Computed values

LaBi₃S₆ [No. 11]; HSE06 with spin–orbit coupling; intrinsic conductivity per unit relaxation time (σ/τ) at T = 600 K 2e-05 ×10¹⁸ per Ω m s
TeSe₅ [No. 5]; HSE06 with spin–orbit coupling; intrinsic σ/τ along the most conductive axis at 600 K 5.5e-05 ×10¹⁸ per Ω m s; relaxation-time-normalized conductivity at 600 K (undoped, second-highest principal value) 2.6e-05 ×10¹⁸ per Ω m s; σ3/τ (undoped, 600 K) 2.4e-05 ×10¹⁸ per Ω m s
ZnO [P3m1]; r²SCAN with spin–orbit coupling (remark: The undoped crystal's own electrons and holes change the coefficient by 10 μV/K or more up to 10¹⁸ per cm³ at 900 K, and the second set's often at heavier doping and lower temperature too. Those values hang on the gap, and on giving electrons and holes the same relaxation time. r2SCAN usually makes a gap too narrow. HSE06 gives these bands a gap of 2.44 eV); intrinsic conductivity per unit relaxation time (σ/τ) at T = 600 K 0.00010 ×10¹⁸ per Ω m s
ordered GeTe₀.₈Se₀.₂ [No. 139]; HSE06 with spin–orbit coupling; intrinsic c-axis conductivity per unit relaxation time (σc/τ) at T = 900 K 4.1 ×10¹⁸ per Ω m s
CIPS (copper indium phosphorus sulfide) [No. 9]; r²SCAN with spin–orbit coupling; intrinsic conductivity per unit relaxation time (σ/τ) at T = 900 K 6.2e-05 ×10¹⁸ per Ω m s
CuCoPtS₄ [No. 74]; HSE06 with spin–orbit coupling; intrinsic conductivity per unit relaxation time (σ/τ) at T = 600 K 0.00012 ×10¹⁸ per Ω m s; intrinsic conductivity per unit relaxation time (σ/τ) at T = 900 K 0.010 ×10¹⁸ per Ω m s
Ba₄BiAsO [No. 107]; HSE06 with spin–orbit coupling; undoped electrical conductivity over relaxation time along the a axis at 300 K 1.8e-06 ×10¹⁸ per Ω m s; intrinsic c-axis conductivity per unit relaxation time (σc/τ) at T = 300 K 2.8e-07 ×10¹⁸ per Ω m s
Cu₂ZrTeSeS [No. 12]; HSE06 with spin–orbit coupling; intrinsic conductivity per unit relaxation time (σ/τ) at T = 300 K 3e-06 ×10¹⁸ per Ω m s
tetragonal palladous oxide [No. 131]; HSE06 with spin–orbit coupling; undoped electrical conductivity over relaxation time along the a axis at 600 K 0.0014 ×10¹⁸ per Ω m s; undoped electrical conductivity over relaxation time along the a axis at 900 K 0.042 ×10¹⁸ per Ω m s; intrinsic c-axis conductivity per unit relaxation time (σc/τ) at T = 600 K 0.0014 ×10¹⁸ per Ω m s; intrinsic c-axis conductivity per unit relaxation time (σc/τ) at T = 900 K 0.041 ×10¹⁸ per Ω m s
tungsten sulfide selenide (WSeS) [No. 164]; r²SCAN with spin–orbit coupling (remark: The undoped crystal's own electrons and holes change the coefficient by 10 μV/K or more up to 10¹⁸ per cm³ at 600 K and up to 10¹⁹ at 900 K, and the second set's often at heavier doping and lower temperature too. Those values hang on the gap, and on giving electrons and holes the same relaxation time. r2SCAN usually makes a gap too narrow. HSE06 gives these bands a gap of 0.96 eV); intrinsic c-axis conductivity per unit relaxation time (σc/τ) at T = 600 K 0.00025 ×10¹⁸ per Ω m s; intrinsic c-axis conductivity per unit relaxation time (σc/τ) at T = 900 K 0.0072 ×10¹⁸ per Ω m s
LaInS3 [Pnma]; r²SCAN with spin–orbit coupling (remark: The undoped crystal's own electrons and holes change the coefficient by 10 μV/K or more up to 10¹⁸ per cm³ at 900 K, and the second set's often at heavier doping and lower temperature too. Those values hang on the gap, and on giving electrons and holes the same relaxation time. r2SCAN usually makes a gap too narrow. HSE06 gives these bands a gap of 1.79 eV); intrinsic conductivity per unit relaxation time (σ/τ) at T = 600 K 2.8e-05 ×10¹⁸ per Ω m s
Sr₂Mg₂As₃ [No. 12]; r²SCAN with spin–orbit coupling (remark: The undoped crystal's own electrons and holes change the coefficient by 10 μV/K or more up to 10¹⁸ per cm³ at 600 K and up to 10¹⁹ at 900 K, and the second set's often at heavier doping and lower temperature too. Those values hang on the gap, and on giving electrons and holes the same relaxation time. r2SCAN usually makes a gap too narrow. HSE06 gives these bands a gap of 1.00 eV); intrinsic conductivity per unit relaxation time (σ/τ) at T = 300 K 3.7e-06 ×10¹⁸ per Ω m s
tsumoite (bismuth monotelluride); HSE06 with spin–orbit coupling; intrinsic c-axis conductivity per unit relaxation time (σc/τ) at T = 300 K 1.5 ×10¹⁸ per Ω m s; intrinsic c-axis conductivity per unit relaxation time (σc/τ) at T = 600 K 2.3 ×10¹⁸ per Ω m s; intrinsic c-axis conductivity per unit relaxation time (σc/τ) at T = 900 K 3.8 ×10¹⁸ per Ω m s
tetragonal LaBiOS₂; HSE06 with spin–orbit coupling; intrinsic conductivity per unit relaxation time (σ/τ) at T = 300 K 1.9e-05 ×10¹⁸ per Ω m s
RbCu2TaTe4 [Ama2]; r²SCAN with spin–orbit coupling (remark: The undoped crystal's own electrons and holes change the coefficient by 10 μV/K or more up to 10¹⁸ per cm³ at 900 K, and the second set's often at heavier doping and lower temperature too. Those values hang on the gap, and on giving electrons and holes the same relaxation time. r2SCAN usually makes a gap too narrow. HSE06 gives these bands a gap of 1.70 eV); intrinsic conductivity per unit relaxation time (σ/τ) at T = 600 K 3.3e-05 ×10¹⁸ per Ω m s
MgMoN₂ [No. 194]; HSE06 with spin–orbit coupling; undoped electrical conductivity over relaxation time along the a axis at 600 K 8.1e-05 ×10¹⁸ per Ω m s; intrinsic c-axis conductivity per unit relaxation time (σc/τ) at T = 600 K 1.5e-05 ×10¹⁸ per Ω m s
CdO [P3m1]; HSE06 with spin–orbit coupling; intrinsic conductivity per unit relaxation time (σ/τ) at T = 600 K 0.00025 ×10¹⁸ per Ω m s; intrinsic conductivity per unit relaxation time (σ/τ) at T = 900 K 0.014 ×10¹⁸ per Ω m s
Ga2S3 [Cm]; r²SCAN with spin–orbit coupling; intrinsic σ/τ along the most conductive axis at 900 K 0.00011 ×10¹⁸ per Ω m s; relaxation-time-normalized conductivity at 900 K (undoped, second-highest principal value) 1.4e-05 ×10¹⁸ per Ω m s; σ3/τ (undoped, 900 K) 7e-06 ×10¹⁸ per Ω m s
Hf2Ru3Sb2 [R3m]; HSE06 with spin–orbit coupling; undoped electrical conductivity over relaxation time along the a axis at 600 K 0.00081 ×10¹⁸ per Ω m s; undoped electrical conductivity over relaxation time along the a axis at 900 K 0.047 ×10¹⁸ per Ω m s; intrinsic c-axis conductivity per unit relaxation time (σc/τ) at T = 600 K 0.00086 ×10¹⁸ per Ω m s; intrinsic c-axis conductivity per unit relaxation time (σc/τ) at T = 900 K 0.045 ×10¹⁸ per Ω m s
Lu₂MoO₆ [No. 15]; r²SCAN with spin–orbit coupling; intrinsic conductivity per unit relaxation time (σ/τ) at T = 900 K 3.9e-05 ×10¹⁸ per Ω m s
Ca₃TeS₂ [No. 164]; r²SCAN with spin–orbit coupling; undoped electrical conductivity over relaxation time along the a axis at 600 K 2e-05 ×10¹⁸ per Ω m s; intrinsic c-axis conductivity per unit relaxation time (σc/τ) at T = 600 K 1e-05 ×10¹⁸ per Ω m s
Bi₂Sn₃Te₂S₄ [No. 166]; r²SCAN with spin–orbit coupling (remark: The undoped crystal's own electrons and holes change the coefficient by 10 μV/K or more up to 10¹⁹ per cm³ at 300 K, up to 10²⁰ at 600 K and up to 10²⁰ at 900 K, and the second set's often at heavier doping and lower temperature too. Those values hang on the gap, and on giving electrons and holes the same relaxation time. r2SCAN usually makes a gap too narrow. HSE06 gives these bands a gap of 0.12 eV); intrinsic c-axis conductivity per unit relaxation time (σc/τ) at T = 300 K 0.70 ×10¹⁸ per Ω m s; intrinsic c-axis conductivity per unit relaxation time (σc/τ) at T = 600 K 1.8 ×10¹⁸ per Ω m s; intrinsic c-axis conductivity per unit relaxation time (σc/τ) at T = 900 K 3.1 ×10¹⁸ per Ω m s
Sc₂O₂Se [No. 194]; r²SCAN with spin–orbit coupling; intrinsic conductivity per unit relaxation time (σ/τ) at T = 600 K 1.2e-05 ×10¹⁸ per Ω m s
α-germanium(II) selenide [No. 62]; HSE06 with spin–orbit coupling; intrinsic conductivity per unit relaxation time (σ/τ) at T = 600 K 2.8e-05 ×10¹⁸ per Ω m s